DFT results

surface reaction H₂O* → OH* + H* on the (211) face of iridium at an initial methylcyclopentadienyl (MeCp) coverage of 1.6 nm⁻², 1.82 nm² cell by optB88-vdW//rev-vdW-DF2 (remark: the same calculation in rev-vdW-DF2 missed its lab check on clean surfaces' barriers; the clean surface's cell may differ in width) → ΔΔE_TS (covered − clean, each vs. gas phase) 0.02 eV